Simulation summary

LAK run on V_O in an Mo(110)/m-HfO2(010)/Mo(110) stack, in m-HfO2, 9.2 Å from the outermost atomic plane of the electrode at interface 1, coordinated by 4 Hf, 9.4×10¹³ cm⁻² (remark: one site in one model; not checked against measurements) finished: E_form (EF = electrode Fermi level, μ referenced to molecular O2) = 6.68 eV, oxygen scavenging energy of this site, with the O ending as an interstitial in the electrode interior (negative = favorable) = 6.07 eV, E(O moved to nearer interface) − E(O at this site) = 2.04 eV
r2SCAN run on Al_Hf in the TiN(001)/a-HfO2/TiN(001) stack, 8.6×10¹³ cm⁻², site in the amorphous HfO2 3.2 Å from the electrode's outer plane at interface 1, bonded to 1 N and 5 O (remark: one site in one model; the defect moves or rebonds away from this site; includes a wider rearrangement of the stack; not checked against measurements) finished: E_form at the electrode's EF, chemical potentials from fcc Al and hcp Hf = 1.01 eV